| Compound | Space group | Case | Theory | Remark | Isotropic hyperfine coupling to arsenic-75 [MHz] | ⁷⁵As anisotropic hyperfine constant b (A∥ = a + 2b) [MHz] |
|---|---|---|---|---|---|---|
| zinc-blende GaAs | F-43m | Be on Ga's site next to a vacancy of As, charge +1, spin 1/2, about Cs symmetry, nucleus: As with 4 Ga at 2.45 to 2.47 Å, 2.46 Å from the atom with the most spin, mean of 2 alike | PBEsol on HSE06 geometries | this charge is never the stable one; the isotropic part lacks core polarization; in a test radical the isotropic part was over 25% off the all-electron value | 15.8 | 11.4 |